First-principles data

| formula | case | method | remark | result |
|---|---|---|---|---|
| amorphous InGaZnO4 with a surface OH concentration of 6.9 per nm² | reaction O-SnMe3* + H2O → O-SnMe2(OH)* + CH4 (co-reactant's ligand exchange; following O-H* + SnMe4 → O-SnMe3* + CH4; the grafted Sn is bonded to one O of the surface), in-plane supercell area 1.16 nm² | ωB97M-V//r2SCAN+rVV10 | not checked against measurements; one patch of a glass that a learned potential made | adsorption energy before reaction (negative if bound) -0.79 eV; reaction energy after desorption of the gaseous product, relative to the separated reactants -0.82 eV; product-complex energy relative to the separated reactants (products adsorbed, not yet desorbed) -0.95 eV; desorption energy E_des (gaseous product) 0.13 eV |
| Mo(111) surface with adsorbed Mo(cyclo[CCHCHCHCH])(CH2CHCH2)(CO)2 | - | RPBE//rev-vdW-DF2 | the same calculation in rev-vdW-DF2 missed its lab check; some starts fell apart, so it may be short-lived | energy of formation from Mo(s), CH4(g), H2O(g) and H2(g) 11.91 eV |
| dissociative ionization of gas-phase ReO3Br by electron impact to give ReO2Br⁺ + O + 2e⁻ | - | ωB97M-V//ωB97X-D3(BJ) | not checked against measurements | thermodynamic energy threshold E_thr at 0 K 15.45 eV |
| step in which adsorbed CH3N(CH)CHCN(CH2)CH3 and adsorbed O react to give adsorbed CH3N(C)CHCN(CH2)CH3 and adsorbed OH on Co(0001) | - | rev-vdW-DF2 | not checked against measurements | Δ_rE for separately adsorbed species 0.02 eV |